With DFT (PBE), we obtain for In incorporated on the Zn sublattice in ZnAg₂ (space group I4/mmm) (1 in every 9 substituted) an a-axis length of 2.974 Å, a c-axis lattice parameter of 11.58 Å, an average bond length at the dopant site (12 nearest neighbors) of 2.910 Å and a lattice volume change on a per-atom basis of 2.009 %.